First-principles data

Task: estimate the r2SCAN+rVV10 result for Rb3Bi2Br9 [P1].
Answer: volume 36.0 Å³/atom

Q: What does GGA-PBE give for Li6B7C5 [P-62m]?
A: The volume is 7.9 Å³/atom.

Task: estimate the GGA-PBE result for NdSiTe3 [R-3].
Answer: formation energy -0.75 eV/atom

Q: What does GGA-PBE give for ScTi2B2N2 [R-3m]?
A: The density is 4.69 g/cm³, the energy above competing phases is 31 meV/atom, the cohesive energy is 6.85 eV/atom and the states at Fermi level is 0.20 per eV per atom.